Simulation summary

Task: estimate the r2SCAN result for Pd4Ag3Al [I4/mmm, tetragonal].
Answer: interband ε2 (0.5 eV) 64, interband ε2 (0.75 eV) 38, interband ε2 (1 eV) 25, interband ε2 (1.25 eV) 23, interband ε2 (1.5 eV) 20 and interband ε2 (2 eV) 17

Task: estimate the r2SCAN result for Zr6RuSb2 [P-62m, hexagonal].
Answer: interband ε2 (0.5 eV) 60, interband ε2 (0.75 eV) 43, interband ε2 (1 eV) 34, interband ε2 (1.25 eV) 31, interband ε2 (1.5 eV) 28 and interband ε2 (2 eV) 21

Task: estimate the r2SCAN result for CaIrSb [Pnma, orthorhombic].
Answer: interband ε2 (3 eV) 9.1 and interband ε2 (5 eV) 7.0

Q: What does r2SCAN give for Mg6Ir2Zn [P4_2/mnm, tetragonal]?
A: The interband ε2 (3 eV) is 13 and the interband ε2 (5 eV) is 5.1.